Calculated properties

Within r2SCAN+U, 2H-AgFeO2 (P63/mmc) is found to have a largest magnetic moment from the spin density integrated over an atomic sphere of 4.01 μ_B and a stabilization energy of the best altermagnetic state over the best competing magnetic state of -7.2 meV per magnetic atom. RbGdSeS (R3m) was studied in r2SCAN+rVV10, where its largest magnetic moment from the spin density integrated over an atomic sphere equals 6.98 μ_B. FeGa2TeO8 (Cmmm) was studied in r2SCAN+U, where its largest magnetic moment from the spin density integrated over an atomic sphere equals 3.55 μ_B. Within DFT-r2SCAN, V3Cu2 (I4/mmm) is found to have a largest magnetic moment from the spin density integrated over an atomic sphere of 1.24 μ_B.